Formula	Space group	Case	Method	Remark	Result	lab value
VSCl	C2/m, no. 12	-0.8% uniaxial strain parallel to [010]	r²SCAN+D3(BJ)	-	theoretical electronic band gap 0.00 eV	-
BaSrZr₂O₆	Pmma, no. 51	Pmma atomic arrangement with 67% mixed pairs	r2SCAN meta-GGA	-	total-energy difference E − E(ordered Imm2) 1.932 meV/atom	-
MgCdY₆Zn₄	P4/mmm, no. 123	-	r2SCAN meta-GGA	-	mean atomic volume 24.0 Å^3/atom	-
Mg4Pt2GaGe	P-6m2	-	DFT-LDA	-	ΔH_f -0.66 eV per atom	-
indium monoselenide (InSe)	C2/m, no. 12	-1.5% (100) biaxial strain	HSE06+D3	doubtful: the k-points may have missed a band edge, or a crossing of bands	theoretical minimum direct band gap 2.159 eV	unstrained InSe (hexagonal layered): smallest direct gap 1.4 eV
Fe2PtNi9	Cmmm	-1.5% uniaxial strain along [001]	MACE-MPA-0 (machine-learned potential)	-	mean atomic volume 11.5 Å^3/atom	-
Hf2Ge	I4/mcm	+1.6% biaxial strain in the (110) plane, other dimensions held	WC	doubtful	density of states within about 0.2 eV of the Fermi energy 0.427 states/eV per atom	-
CaLaAg	I4mm	-	SevenNet-l3i5 (machine-learned potential)	-	single-crystal elastic constant C44 12.88 GPa; Poisson's ratio (Voigt–Reuss–Hill average) 0.302; longitudinal sound speed in the polycrystalline material 3.177 km s⁻¹; polycrystalline transverse sound velocity 1.692 km s⁻¹; θ_D from elastic constants 177.6 K	-
Cu3In4Sn	P4mm	-	optB88-vdW	-	mean atomic volume 20.9 Å^3/atom	-
Sc₂CuAlO₅	P3m1, no. 156	-	r²SCAN+rVV10	doubtful	hole effective mass m_h* harmonically averaged over directions 3.659 m_e	-
RbCrVCl₆	P3̄1c, no. 163	+1% (0001) biaxial strain	HSE06 hybrid DFT	-	magnetic moment 0.67 μB per atom	-
Mn₂PdFe₉	P4/mmm, no. 123	-	vdW-DF2	doubtful: it includes the strain energy of another functional's geometry	ΔH_f 0.17 eV per atom	-